Calculated properties

DFT (r2SCAN) predicts that MnW3Fe2B4 in Amm2 (remark: doubtful: it includes the strain energy of another functional's geometry) has a ΔH_mix relative to Mn2FeB2 (P4/mbm) and W2FeB2 (P4/mbm) of -2.794 meV/atom.

TM gives MnWFeB2 in Cmmm (remark: doubtful: it includes the strain energy of another functional's geometry) a ΔH_mix relative to Mn2FeB2 (P4/mbm) and W2FeB2 (P4/mbm) of 43.87 meV/atom.